r2SCAN run on orthorhombic PdPtNi4Mn2 (space group #47), (001) plane strained biaxially by +2.25% finished: maximum distance from Pd to its first-shell neighbors = 2.664 Å, out-of-plane strain normal to (001) = -2.530 %
r2SCAN run on trigonal Sn4Ni2Ru5 (space group #156) finished: magnetic moment per atom = 0.25 μB/atom